{"formula": "cubic SbNa3", "sg": "Fm-3m", "xc": "r²SCAN", "lattice constant a [Å]": 7.441, "calculated density [g/cc]": 3.075, "mean nearest-neighbor separation [Å]": 3.222, "minimum interatomic distance [Å]": 3.222, "measured": "SbNa3 (Na3As type, P63/mmc): density = 2.67 g/cm³"}
{"formula": "Co3NiSi8", "sg": "Pm-3m", "case": "silicon-site arsenic, 6.25% As doping", "xc": "GGA-PBEsol", "lattice constant a [Å]": 5.343, "average bond length at the dopant site (4 nearest neighbors) [Å]": 2.329, "volume change per atom [%]": 1.106}
{"formula": "YSc2AlN4(010) slab", "sg": "C2/m", "case": "6.4 Å slab", "xc": "GGA-PBE", "E_vac − E_VBM [eV]": 3.12}
{"formula": "B2 CoFe(110) slab", "sg": "Pm-3m", "case": "7.9 Å slab", "xc": "GGA-PBE", "work function Φ [eV]": 4.57}